Calculated properties

band alignment in G0W0 (on r2SCAN's bands) run on Ba4 Bi2 O1 (I4mm, No. 107), (110)-oriented surface (remark: a learned potential puts a cut that couldn't be used 0.07 J/m² lower) finished: ionisation energy by G0W0 = 2.94 eV, electron affinity by G0W0 = 1.54 eV